First-principles data

PW91 predicts that Co21Fe2B6 (Fm-3m) has a density of states within about 0.4 eV of the Fermi level of 1.055 states/eV per atom, a spin polarisation near the Fermi level of -48.08 % and a largest spin moment on one atom of 2.757 μB.
DFT (PBEsol) predicts that Ta (Im-3m) has a density of states within about 0.4 eV of the Fermi level of 1.274 states/eV per atom, a Drude plasma energy (mean over directions) of 9.091 eV and a resistivity times mean free path, ρλ (mean over directions) of 4.132 10⁻¹⁶ Ω m². Experimentally, it has a plasma energy of 6.2 eV.
DFT (PBE) predicts that Hf3Zr2S5Te5 (P3m1) has a density of states within about 0.4 eV of the Fermi level of 0.250 states/eV per atom.
DFT (PBEsol) predicts that MoBaO3 (Cmmm) (biaxially strained by +2% in the ordered crystal's own (110) plane) has a density of states within about 0.4 eV of the Fermi level of 0.392 states/eV per atom.
LAK predicts that Nb4AsP3 (Cm) has a density of states within about 0.4 eV of the Fermi level of 0.224 states/eV per atom.
WC gives substitutional As on the Si site (As(Si)) in cubic V3Si (25% As-doped) (remark: doubtful) a density of states within about 0.4 eV of the Fermi level of 1.031 states/eV per atom.
DFT (PBE) gives Ga4P3N (P-43m) a density of states within about 0.4 eV of the Fermi level of 0.040 states/eV per atom and an energy of mixing from GaN and GaP in the F-43m structure of 150.5 meV/atom.
r2SCAN meta-GGA predicts that ordered Sn0.25Ge0.75 (P-4m2) has a density of states within about 0.4 eV of the Fermi level of 0.038 states/eV per atom.